Computed values

AsIn3Sb2 (Cm, No. 8), P1 order with 50% unlike pairs | HSEsol (remark: doubtful: it includes the strain energy of another functional's geometry) | energy relative to the Imm2 order: 2.407 meV/atom